{"formula": "SiGeO4", "sg": "P21", "xc": "PBE+D3", "computed electronic band gap [eV]": 4.30}